Q: What does HSE06 give for Co3PtCu2 (space group Amm2) (remark: doubtful: it includes the strain energy of another functional's geometry)?
A: The ΔE_f is -0.11 eV atom⁻¹.

Task: estimate the PBEsol result for GaIr4Mn3 (space group Pmmm) (remark: doubtful).
Answer: polycrystalline P-wave velocity 5.258 km s⁻¹, polycrystalline transverse sound velocity 2.929 km s⁻¹ and Debye temperature derived from elastic moduli 410.8 K

Task: estimate the vdW-DF3-opt2 result for Rb2GeBr2I2 (space group I4/mmm).
Answer: C13 6.72 GPa, C33 33.38 GPa, C44 2.63 GPa, Voigt-Reuss-Hill Poisson ratio ν_VRH 0.323, polycrystalline P-wave velocity 2.594 km s⁻¹ and polycrystalline transverse sound velocity 1.327 km s⁻¹

Q: What does OFR2 give for IrFe6V (space group P4/mmm) (remark: doubtful)?
A: The total magnetic moment per atom is 1.68 Bohr magnetons per atom.

Q: What does r2SCAN give for Mo8Cu (space group I4/mmm) (+1.5% uniaxial strain along [110])?
A: The D(E) averaged from about 0.2 eV below to about 0.2 eV above E_F is 0.731 states/eV per atom, the total energy per atom referenced to zero strain is 2.138 meV atom⁻¹ and the uniaxial tensile stress (negative in compression) is 3.072 GPa.

Q: What does PBEsol give for CrAu2Ni (space group I-4m2)?
A: The V/N is 14.4 Å3/atom.

Q: What does BEEF-vdW give for Cu3NiSe2S2 (space group Cmm2) (remark: doubtful: it includes the strain energy of another functional's geometry)?
A: The ΔE_f is -0.14 eV atom⁻¹.

Q: What does HISS give for VCsCl6 (space group R-3m) (remark: doubtful)?
A: The directional harmonic mean hole mass ⟨1/m_h*⟩⁻¹ is 1.955 m0.

Task: estimate the SevenNet-l3i5 (machine-learned potential) result for Y2SrCl8 (space group P4/mmm).
Answer: ΔE_f -2.29 eV atom⁻¹

Q: What does HSE06 give for β-MoSi2 (space group P6222) (+3% uniaxial strain along [0001])?
A: The average lateral strain is -0.728 %.

Q: What does r2SCAN give for Rb3NaS2 (space group P-4m2)?
A: The directional harmonic mean hole mass ⟨1/m_h*⟩⁻¹ is 2.659 m0.

Task: estimate the SevenNet-l3i5 (machine-learned potential) result for C4H7I2NTe2 (space group Cc) (+1.2% uniaxial strain along [001]).
Answer: V/N 19.8 Å3/atom